[rev-vdW-DF2] trigonal MoSeTe (space group P3m1, #156), neutral Te-site vacancy (site 1 of 4), 36-atom cell, chemical potentials of the pure elements: defect formation energy = 2.46 eV
[PET-MAD-S 1.6+D3(BJ) (machine-learned potential)] GeSi2N4 (space group P21/m), neutral Si-on-Ge antisite, 28-atom cell, from the pure elements: defect formation energy = -2.57 eV
[AM05] chalcopyrite ZnGeAs2, neutral Ge-site vacancy, 32-atom cell, chemical potentials of the pure elements (remark: doubtful: it includes the strain energy of another functional's geometry): defect formation energy = 2.68 eV
[MACE-MPA-0 (machine-learned potential)] rhombohedral B6P (space group R-3m, #166), neutral P antisite on the B site (next to 5 B and 1 P), supercell size: 28 atoms, chemical potential limit: P-rich: defect formation energy = 1.36 eV
[PBE] ScAu3 (space group P63/mmc), neutral Au interstitial, 24-atom cell, Sc-rich: defect formation energy = 2.90 eV
[revPBE+D3(BJ)] Sn3SiO8 (space group Cmmm), neutral Sn vacancy (site 2 of 2), 24-atom cell, from the pure elements (remark: doubtful: it includes the strain energy of another functional's geometry): defect formation energy = 10.93 eV
[PBEsol+D3] trigonal InAs (space group P3m1, #156), neutral Li interstitial, 36-atom cell, chemical potentials of the pure elements (remark: doubtful: it includes the strain energy of another functional's geometry): defect formation energy = -0.52 eV
[PET-OMat-S+D3(BJ) (machine-learned potential)] orthorhombic SbSI (space group Pnma, #62), neutral interstitial S, 24-atom cell, chemical potentials of the pure elements: defect formation energy = 1.21 eV
[LDA] PbF4 (space group I4/mmm), neutral Pb vacancy, 25-atom cell, Pb-rich (remark: doubtful: it includes the strain energy of another functional's geometry): defect formation energy = 12.92 eV
[PBEsol] 15R-ZnS, neutral S-site vacancy (site 3 of 5), supercell size: 40 atoms, chemical potential limit: S-rich: defect formation energy = 3.68 eV
[PBEsol] triclinic Sn6S3SeTe2 (space group P-1, #2), neutral Se antisite on the S site (site 2 of 2), 24-atom cell, chemical potentials of the pure elements: defect formation energy = 0.17 eV
[PBE+D3(BJ)] monoclinic La2O2S (space group C2/m, #12), neutral O-site vacancy, +1.2% biaxial (10-10) strain, 30-atom supercell, elemental reference states (remark: doubtful: it includes the strain energy of another functional's geometry): defect formation energy = 6.32 eV